At the r²SCAN+SOC level, ZnBa3 [P4/mmm] shows a cell volume per atom of 49.3 Å3/atom.
At the rVV10 level, MnCa2O2Cl2 [I4/mmm] shows a cell volume per atom of 16.4 Å3/atom.
According to GGA-PBEsol, Ca4PAsI2 [P2/m] has a cell volume per atom of 29.2 Å3/atom.
At the vdW-DF2 level, ZnZr2Mg [P4mm] shows a cell volume per atom of 21.7 Å3/atom.